We ran optB86b-vdW on InTeS2 (space group R-3m) (remark: doubtful: it includes the strain energy of another functional's geometry) and found that its heat of formation is -0.4 eV per atom. We ran DFT-r2SCAN on Sn2GeSe4 (space group C2/m) and found that its heat of formation is -0.3 eV per atom. When PtSSe (space group Cm) is calculated with DFT (LDA) (remark: doubtful: it includes the strain energy of another functional's geometry), the heat of formation is -0.5 eV per atom. When beta1-trinickel silicide is calculated with r2SCAN+rVV10, the heat of formation is -0.5 eV per atom. In experiments on Ni3Si (Pm-3m), the formation enthalpy is -0.386 eV/atom (298 K). We ran WC on RbCs3TeSSe4 (space group Cm) (remark: doubtful: it includes the strain energy of another functional's geometry) and found that its heat of formation is -0.8 eV per atom. When Sn6Cu5Co (space group R-3) is calculated with DFT (LDA) (remark: doubtful: it includes the strain energy of another functional's geometry), the heat of formation is 0.0 eV per atom. We ran DFT (LDA) on Y3IrNi2Al3 (space group P-62m) (remark: doubtful: it includes the strain energy of another functional's geometry) and found that its heat of formation is -0.7 eV per atom. When Sn6CuNi (space group R-3) is calculated with SevenNet-0 (machine-learned potential), the heat of formation is -0.1 eV per atom. We ran PET-OMat-S (machine-learned potential) on SrPb4Se2S3 (space group Immm) and found that its heat of formation is -0.9 eV per atom. We ran BLYP on AuPd2Hf (space group P4/mmm) (remark: doubtful: it includes the strain energy of another functional's geometry) and found that its heat of formation is -0.6 eV per atom. We ran vdW-DF2 on FePt4Pd (space group P4/mmm) (remark: doubtful: it includes the strain energy of another functional's geometry) and found that its heat of formation is 0.1 eV per atom. When RhCaSiN (space group P4/nmm) is calculated with DFT-r2SCAN, the heat of formation is -1.2 eV per atom. We ran r2SCAN-L on Pd2CuIn (space group I4/mmm) (remark: doubtful: it includes the strain energy of another functional's geometry) and found that its heat of formation is -0.4 eV per atom. We ran DFT-r2SCAN on ordered Sc1.5In0.5N (space group P63/mmc) and found that its heat of formation is -1.7 eV per atom. When Zn4Rh5Co3B4 (space group P1) is calculated with DFT-r2SCAN, the heat of formation is -0.3 eV per atom. When HgSrO2 (space group R-3m) is calculated with SevenNet-l3i5 (machine-learned potential), the heat of formation is -1.7 eV per atom.